DFT results

A (10-10) film of Ta2Fe3Co (about 12 Å thick (on the ordered crystal's own axes), with Ru for the outermost Fe) was studied in vdW-DF2, where its work function φ equals 4.6 eV.
Pt-site Fe in Ba4PtO6 [R-3c, #167] (substitution level 1/4) was studied in DD-r2SCANH, where its total magnetization of the cell equals 4 Bohr magnetons and its largest local spin magnetic moment μ_spin equals 3.847 Bohr magnetons.
YScAu2Ga2 [P-3m1, #164] was studied in DFT-PBEsol, where its bulk modulus B equals 106 GPa.
Within hybrid DFT (HSE06), H substituting for O (6-fold site) in Ba3SrNb2O9 [P-3m1] (1 in 18) is found to have a calculated maximum bandgap in the neighbourhood of the Fermi energy of 3.842 eV and a calculated HOMO-LUMO gap of 0.000 eV.
Within DFT-PBEsol, a neutral La monovacancy (8-fold site) in La3Ir3Ga2 [P21/m, #11] (calculated in a cell of 32 atoms) is found to have a DOS within ~0.4 eV of EF of 0.640 states/eV per atom.
Within WC, a neutral O monovacancy (site 3 of 3) in BaPtAs2O8 [C2/m, #12] (36-atom supercell, referenced to the pure elements) (remark: doubtful: it includes the strain energy of another functional's geometry) is found to have an energy of formation of 1.9 eV.
The (010) surface plane of CaLa2ZrO6 [P21/c, #14] (9.0 Å thick layer) was studied in DFT (r2SCAN), where its E_vac − E_CBM equals 1.8 eV.
Within hybrid DFT (HSE06), C-site B (site 4 of 6) in Zr2Ta2AlC3 [P3m1, #156] (substitution level 1/24) is found to have a DOS within ~0.4 eV of EF of 0.238 states/eV per atom.